Simulation summary

| crystal | system | method | minimum length of the two newly formed Ge-Ge bonds in the product state [angstrom] | maximum length of the two newly formed Ge-Ge bonds in the product state [angstrom] |
|---|---|---|---|---|
| otherwise H-covered Si(110) | reaction GeH2(g) → GeH2* (addition to dangling bonds; the Ge atom bridges the two sites) at two bonded surface atoms (bare Ge and bare Ge), 1.25 nm² cell | r2SCAN+rVV10 | 2.43 | 2.43 |